DFT results

CrNi4 in I4/m
functional: r2SCAN meta-GGA
shortest Ni–Ni bond length: 2.47 Å
d_NN(Cr–Ni): 2.48 Å

HfZrNi in Fmmm
functional: r2SCAN meta-GGA
shortest Ni–Ni bond length: 2.61 Å
d_NN(Hf–Ni): 2.69 Å
d_NN(Zr–Ni): 2.79 Å

Zr₆AlP₂ in P6̄2m
functional: r2SCAN meta-GGA
d_NN(Zr–Al): 2.69 Å
d_NN(Zr–P): 2.73 Å

Cs₄BaV₆O₁₈ in R3c
functional: r2SCAN meta-GGA
d_NN(V–O): 1.63 Å
d_NN(Ba–O): 2.81 Å
d_NN(Cs–O): 3.04 Å

Fe₅Ge in Cmmm
functional: r2SCAN meta-GGA
shortest Fe–Fe bond length: 2.48 Å
d_NN(Fe–Ge): 2.52 Å

Cu₃NiCr₈S₁₆ in R3m
functional: r2SCAN meta-GGA
d_NN(Ni–S): 2.22 Å
d_NN(Cu–S): 2.25 Å
d_NN(Cr–S): 2.37 Å

RbSnH in P2₁/m
functional: r²SCAN+rVV10
d_NN(Sn–H): 1.81 Å
d_NN(Rb–H): 2.80 Å

SrCaZn₃ in Cmcm
functional: r2SCAN meta-GGA
shortest Zn–Zn bond length: 2.60 Å
d_NN(Ca–Zn): 3.10 Å
d_NN(Sr–Zn): 3.34 Å